First-principles data

## ZrCl4/α-cristobalite SiO2(101) with 4.9 Si–CH3 nm⁻², not dissociated, surface concentration 0.61E14 cm-2
r2SCAN+rVV10 results
remark: not checked against measurements
adsorption energy (negative if bound): -0.32 eV

## O3/fluorinated rutile-TiO2(110) (F_t 5.2 nm⁻², F_br 5.2 nm⁻²), not dissociated, surface concentration 0.87E14 cm-2
ωB97M-V//r2SCAN+rVV10 results
remark: not checked against measurements; depends on the slab's thickness; the surface is metastable, as it has a lower form
adsorption energy (negative if bound): -0.22 eV